| compound | symmetry | system | method | remark | result | measured |
|---|---|---|---|---|---|---|
| LaMoN$_3$(22$\bar{1}$) surface | No. 15 | - | r²SCAN | - | γ$_{surf}$ 1.09 J/m^2 | - |
| Cd$_{16}$S$_8$Se$_{16}$SnZn$_7$ | No. 6 | - | HSEsol | - | mean atomic volume 25.2 Å3/atom | - |
| ordered CdSe$_{0.5}$S$_{0.5}$(120) surface | No. 33 | - | r²SCAN | - | IP 6.07 eV | - |
| Ti6Al7 | R-3m | - | PBEsol | - | mean atomic volume 15.8 Å3/atom | - |
| BeTa$_2$ | No. 140 | - | r²SCAN | - | density 13.92 g/cm^3; formation energy with respect to competing phases -16 meV per atom; E$_{coh}$ per atom 6.76 eV atom⁻¹; N(E$_F$) 0.58 per eV per atom | - |
| Be$_{15}$MgS$_8$Te$_8$ | No. 5 | - | r2SCANh | - | computed band gap E$_g$ 3.12 eV | - |
| BiCa$_5$Pd$_2$ | No. 140 | - | r²SCAN | - | heat of formation -0.72 eV atom⁻¹ | - |
| pyrochlore Ge$_2$O$_7$Sc$_2$(331) surface | - | - | r²SCAN | may be polar | γ$_{surf}$ 1.60 J/m^2 | - |
| AgAlHg$_2$S$_4$(001) surface | No. 121 | - | r²SCAN | on (001), C next to Hg, H to S | energy barrier for CH$_4$ dissociation from the molecularly adsorbed state (r²SCAN) 2.38 eV; ΔE‡_diss from CH$_4$(g) (r²SCAN) 2.298 eV; final-state energy for CH$_4$ dissociation onto adjacent sites (r2SCAN) 0.70 eV; transition-state energy E$_{TS}$ for dissociative adsorption of CH$_4$ (r²SCAN) 2.30 eV | - |
| In$_2$O$_9$Sr$_3$U(10$\bar{1}$) surface | No. 14 | - | r²SCAN | - | IP 4.19 eV | - |
| bixbyite In2O3 | Ia-3 | neutral O vacancy | r²SCAN | - | M$_{tot}$(with vacancy) − M$_{tot}$(pristine) 0.00 Bohr magnetons | - |
| langasite-type Ba$_3$Ga$_3$NbO$_{14}$Si$_2$ | - | - | HSE06 | - | computed band gap E$_g$ 5.21 eV | - |
| 1T-PtS$_2$ | - | - | rev-vdW-DF2 | - | density 7.86 g/cm^3; formation energy with respect to competing phases -103 meV per atom | density = 7.66 g/cm³ (hexagonal, powder) |
| Rb4ThO4 | C2/m | (20-3) surface | r²SCAN | - | γ$_{surf}$ 0.18 J/m^2 | - |
| chalcopyrite CuInSe$_2$(110) surface | - | - | r2SCAN+rVV10 | - | γ$_{surf}$ 0.54 J/m^2 | - |
| In$_3$MgZr$_5$ | No. 193 | - | r²SCAN | - | density 6.86 g/cm^3; formation energy with respect to competing phases 8 meV per atom; E$_{coh}$ per atom 4.48 eV atom⁻¹; N(E$_F$) 0.74 per eV per atom | - |
| BaCdS$_2$ | No. 62 | - | the study of doping limits (r2SCAN+rVV10, against HSE06's band edges) | - | n-type dopability limit below the conduction-band minimum (CBM) 0.29 eV; p-type doping limit relative to the valence band maximum 0.15 eV | - |
| InSSe | No. 14 | - | evGW0 from r2SCAN | - | minimum vertical QP gap in eigenvalue-only self-consistent GW with fixed W (evGW0) 2.65 eV | - |
| AgCa$_3$O$_4$(110) surface | No. 221 | - | r²SCAN | - | γ$_{surf}$ 0.99 J/m^2 | - |
| tetragonal Nd2Be2GeO7 | P-421m | - | r²SCAN | 4f moments left out | magnetization M 0.00 μ_B/atom | - |
| CuSb$_3$Ti$_2$ | No. 115 | - | r2SCAN+rVV10 | - | B$_0$ 105 GPa | - |
| ordered AlSb$_{0.125}$As$_{0.875}$(110) surface | No. 216 | - | band alignment in G0W0 (on r2SCAN's bands) | - | G0W0 ionization potential of the most stable surface 6.14 eV; E$_{vac}$ − E$_{CBM}$ (G_0W_0) 4.15 eV | - |
| Ca2Mg3Al | R-3m | - | r2SCAN+rVV10 | - | particle elongation (Gibbs–Wulff construction) 1.01; degree of flatness of the equilibrium particle shape 1; average surface energy of the equilibrium crystal shape 0.874 J/m^2; formation energy of a 5-nanometer particle 0.014 eV atom⁻¹; particle sphericity from the Wulff construction 0.97 | - |
| ordered Mg$_{0.4}$Cd$_{0.6}$Te$_{0.2}$S$_{0.8}$ | No. 119 | Mg-site Ag | r2SCAN+rVV10, against HSE06's band edges | - | acceptor ionization energy 0.38 eV; energy separation between the deepest defect level and the nearest band edge 0.38 eV | - |
| CsO$_{12}$Sb$_3$Zr$_2$ | No. 167 | - | r²SCAN | - | mean atomic volume 18.4 Å3/atom | - |
| CuLuS$_3$Sr | No. 63 | - | HSE06 | - | computed minimum vertical gap between the valence and conduction bands 2.54 eV; computed band gap in the presence of spin-orbit coupling 2.31 eV; density 5.50 g/cm^3; formation energy with respect to competing phases -45 meV per atom | - |
| A15 Mo$_3$Sn(100) surface | No. 223 | - | r²SCAN | - | work function 4.26 eV | - |
| Ba4ThO6 | R-3c | - | r²SCAN | - | magnetization M 0.00 μ_B/atom | - |
| CuGe$_2$Na$_6$ | No. 166 | - | r²SCAN | - | B$_0$ 23 GPa | - |
| fersmite (CaNb$_2$O$_6$) | - | (010) slab | r²SCAN | - | γ$_{surf}$ 0.92 J/m^2 | - |
| Ba$_2$S$_8$Zr$_3$ | No. 12 | - | r²SCAN | - | magnetization M 0.00 μ_B/atom | - |
| CuGaMg$_2$S$_4$ | No. 82 | - | r²SCAN | - | mean atomic volume 20.5 Å3/atom | - |